Simulation summary

Crystal & Case & Method & Remark & Rice-Wang change in the work of separation per solute atom (negative if embrittling) (solute on the TiN fracture surface) [eV] \\
\hline
Pd at the Mo/TiN coincidence phase boundary, (110) plane of Mo against the Ti-terminated (111) plane of TiN & one impurity atom per 0.98 nm², near-coincidence match of 14:13 surface cells, in-plane rotation 0.8°, misfit accommodated by straining TiN 0.2% and -2.7% & GGA-PBEsol & the same calculation in r2SCAN missed its lab check; an idealized interface, with no sites tried inside the TiN & -0.59 \\